MACE-MPA-0 (machine-learned potential) gives Ta4CoCu3Al4 [Amm2] (at 15 GPa) a cell volume per atom of 13.5 Å³ per atom.
GGA-PBEsol predicts that HfZrNi8As4 [Cmmm] has a cell volume per atom of 12.9 Å³ per atom.